{"formula": "Zr3CoGe2", "sg": "Pnma", "case": "(001) surface plane, 5.2-Å-thick slab", "xc": "r2SCAN", "N(E) within ~0.2 eV of E_F [states/eV per atom]": 0.759}
{"formula": "La5CoAu2", "sg": "Pbam", "case": "(010) surface plane, 18.6-Å-thick slab", "xc": "r2SCAN", "N(E) within ~0.2 eV of E_F [states/eV per atom]": 0.969}
{"formula": "La4CoTe2", "sg": "I4/mmm", "case": "(100) surface plane, 4.8-Å-thick slab", "xc": "PBEsol", "N(E) within ~0.2 eV of E_F [states/eV per atom]": 1.334}
{"formula": "CuHfP2", "sg": "P4/nmm", "case": "(101) surface plane, 9.9-Å-thick slab", "xc": "PBEsol", "N(E) within ~0.2 eV of E_F [states/eV per atom]": 0.445}
{"formula": "ThCuAsO", "sg": "P4/nmm", "case": "(100) surface plane, 5.9-Å-thick slab", "xc": "r2SCAN", "N(E) within ~0.2 eV of E_F [states/eV per atom]": 0.253}
{"formula": "WRh2", "sg": "Pnma", "case": "(010) surface plane, 8.7-Å-thick slab", "xc": "PBEsol", "N(E) within ~0.2 eV of E_F [states/eV per atom]": 0.968}
{"formula": "Ta3In2Se6", "sg": "R32", "case": "(10-11) surface plane, 15.1-Å-thick slab", "xc": "HSE06", "N(E) within ~0.2 eV of E_F [states/eV per atom]": 0.237}
{"formula": "Ag2Al", "sg": "P4/nmm", "xc": "MS-PBEl", "remark": "doubtful", "N(E) within ~0.2 eV of E_F [states/eV per atom]": 0.296}